DFT results

We ran r2SCAN on ZnMnAl₄Se₈ (C2) (remark: without LO-TO splitting) and found that its ω_max(Γ) is 391 cm-1.
When electron transport in MgSnF₆ (R-3) is calculated with HSE06 + SOC, the thermopower S with 1e+18 carriers/cm³ at 300 K is -438 uV/K, the thermopower S with 1e+19 carriers/cm³ at 300 K is -245 uV/K and the thermopower S with 1e+20 carriers/cm³ at 300 K is -87 uV/K.
We ran r2SCAN on CuAu-ordered Ga₂SbAs and found that its fixed-lattice el-ph contribution to dE_g/dT at 300 K is -0.18 meV/K, its band gap ZPR at fixed lattice parameters is -22 meV and its constant-volume vibrational band-gap renormalisation at 300 K is -63 meV.
We ran r2SCAN on Pr₂(C₂O₄)(HPO₃)₂·4H₂O (P-1) (remark: without LO-TO splitting) and found that its ω_max(Γ) is 3674 cm-1.
When MnP-type ZrTe is calculated with PBEsol + SOC, the T_c using a Morel–Anderson pseudopotential μ* of 0.10 is 0.00 K and the T_c using a Morel–Anderson pseudopotential μ* of 0.16 is 0.00 K.
When BaAl(BO3)F2 (P63/m) is calculated with r2SCAN, the one-dimensional r.m.s. amplitude of vibration of barium atoms at 298 K is 0.088 Å, the one-dimensional r.m.s. amplitude of vibration of aluminum atoms at 298 K is 0.076 Å, the one-dimensional r.m.s. amplitude of vibration of boron atoms at 298 K is 0.078 Å, the one-dimensional r.m.s. amplitude of vibration of oxygen atoms at 298 K is 0.092 Å and the one-dimensional r.m.s. amplitude of vibration of fluorine atoms at 298 K is 0.111 Å.
We ran r2SCAN on ThCu₂P₂ (P-3m1) (calculated at 600 K) and found that its median mean free path Λ of thermal energy carriers is 18 nm, its median speed of heat-carrying phonons is 2.3 km/s and its thermal-conductivity-weighted median phonon lifetime is 7.8 ps.
When the O 1s level in Y₇ScO₁₂ (C2/c) is calculated with HSE06, the VBM-referenced binding energy (BE) is 526.00 eV.